First-principles data

| Formula | Symmetry | Case | Theory | Remark | Result |
|---|---|---|---|---|---|
| Al7InP4As2Sb2 | Cm | - | GGA-PBEsol | - | CBM effective mass 0.35 m0 |
| Ga3PAs2 | P63mc | (10-10) surface, 10.2 Å film | GGA-PBEsol | - | average nearest-neighbor distance ⟨d_NN⟩ 2.379 angstrom; extent of the slab's atomic coordinates along the surface normal 8.605 angstrom; shortest interatomic distance d_min 2.255 angstrom |
| BiGeSbSe4 | - | 2D slab | HSE06@PBE | - | calculated VBM–CBM gap 1.11 eV |
| monoclinic CsHO4S | - | fluorine on the oxygen site (F_O) (site 3 of 4), 1 in 16 | GGA-PBE | doubtful | maximum local spin moment 0.097 Bohr magnetons |